Simulation summary

Crystal, System, Method, Remark, Result
a-InGaO (In:Ga = 1:2), "O atom (neighbours Ga at 1.86 Å (which has 4 O), Ga at 1.87 Å (3 O), In at 2.27 Å (6 O); 2.2 Å from the defect) at an O vacancy (charge 0; the missing O was bonded to 1 In and 2 Ga; nearest metals Ga at 1.2 Å, In at 2.2 Å, Ga at 2.6 Å, Ga at 2.8 Å and Ga at 3.5 Å)", HSE06 on r2SCAN geometries, such values missed their lab check; a learned potential made the glass, ¹⁷O quadrupole coupling constant (C_Q) 6.14 MHz; electric-field-gradient (EFG) asymmetry η 0.35
a-InGaZnO (In:Ga:Zn = 3:1:2), "O atom (bonded to 4 In; 2.55 Å from the defect) at interstitial H (charge -1; as H on metal; nearest metals Zn at 1.7 Å, In at 1.9 Å, In at 2.2 Å, In at 2.8 Å and In at 3.2 Å)", DFT-r2SCAN, "such values missed their lab check; a learned potential made the glass; usually not the lowest form at this charge; the sign means little, as η is near 1", ¹⁷O quadrupole coupling constant (C_Q) -1.18 MHz; electric-field-gradient (EFG) asymmetry η 0.97
a-InGaZnO (In:Ga:Zn = 5:1:3), "O atom (bonded to 4 In; 3.38 Å from the defect) at an O vacancy (charge +2; the missing O was bonded to 2 In and 1 Ga; nearest metals In at 1.4 Å, In at 2.5 Å, Zn at 2.9 Å, Ga at 3.0 Å and Zn at 3.3 Å)", DFT-r2SCAN, "such values missed their lab check; a learned potential made the glass; includes a lasting rearrangement of the glass; the sign means little, as η is near 1", ¹⁷O quadrupole coupling constant (C_Q) -0.99 MHz; electric-field-gradient (EFG) asymmetry η 0.91
amorphous In-Ga-Zn oxide (In:Ga:Zn = 4:1:1), "O atom (bonded to 4 In; to 3 In without the defect; 2.77 Å from the defect) at an O vacancy holding one H (charge -1; as H on metal; the missing O was bonded to 4 In; nearest metals In at 1.9 Å, In at 1.9 Å, In at 2.2 Å, In at 2.7 Å and In at 3.9 Å)", LAK on r2SCAN geometries, "such values missed their lab check; a learned potential made the glass; it may ionize in a larger cell; metals trap two of the electrons, and in HSE06 such forms are almost never as stable as charge +1", ¹⁷O quadrupole coupling constant (C_Q) 2.76 MHz
a-InZnO (In:Zn = 2:1), "O atom (bonded to 2 In and 2 Zn; to 3 In and 2 Zn without the defect; 2.83 Å from the defect) at an O vacancy with one H 2.8 Å away (charge -1; as H on metal; the missing O was bonded to 3 In; the metals nearest to the vacant site are In at 1.4 Å, Zn at 2.0 Å, Zn at 2.4 Å, In at 2.5 Å and Zn at 3.2 Å)", HSE06 on r2SCAN geometries, "such values missed their lab check; a learned potential made the glass; the structure isn't a minimum in HSE06; it may ionize in a larger cell; metals trap two of the electrons, and in HSE06 such forms are almost never as stable as charge +1", ¹⁷O quadrupole coupling constant (C_Q) 5.28 MHz
amorphous form of Ga2O3, "O atom (bonded to 3 Ga at 1.81 to 2.09 Å), defect-free, quenched sample 8", DFT-r2SCAN, such values missed their lab check; a learned potential made the glass, ¹⁷O quadrupole coupling constant (C_Q) -5.49 MHz; electric-field-gradient (EFG) asymmetry η 0.60
a-InGaZnO (In:Ga:Zn = 1:4:1), "O atom (bonded to 3 Ga at 1.86 to 1.94 Å), defect-free, quenched sample 6", DFT-r2SCAN, such values missed their lab check; a learned potential made the glass, ¹⁷O quadrupole coupling constant (C_Q) 6.04 MHz; electric-field-gradient (EFG) asymmetry η 0.38
a-InGaZnO (In:Ga:Zn = 1:3:2), "O atom (bonded to 1 In and 2 Ga; to 1 In, 2 Ga and 1 Zn without the defect; 2.57 Å from the defect) at an O vacancy (charge 0; the missing O was bonded to 2 Ga and 2 Zn; nearest metals Zn at 1.5 Å, Ga at 1.5 Å, Zn at 2.3 Å, Ga at 2.3 Å and Ga at 3.5 Å)", LAK on r2SCAN geometries, "such values missed their lab check; a learned potential made the glass; the sign means little, as η is near 1", ¹⁷O quadrupole coupling constant (C_Q) -4.20 MHz